| Compound | Method | Remark | Migration barrier of the pair of substitutional Mn and a vacancy on Ru sites (along [1-100]) [eV] | Migration barrier of the pair of substitutional Mn and a vacancy on Ru sites (along [11-2-3]) [eV] | Migration barrier of the Mn interstitial or interstitialcy (along [1-100]) [eV] | Migration barrier of the Mn interstitial or interstitialcy (along [11-2-3]) [eV] |
|---|---|---|---|---|---|---|
| boundary diffusion of Mn in hcp Ru along the (112̄2)[11̄00] symmetric tilt boundary | r²SCAN | this method missed its lab check | 1.96 | 1.27 | 2.50 | 2.29 |